Formula & Space group & Functional & Calculated VBM–CBM gap [eV] \\
\hline
SrCaSn2Te4 & P2/m & DFT-PBEsol & 1.01 \\
Al1 In1 O3 & Cmc2$_1$ & HSE06+D3(BJ) & 4.07 \\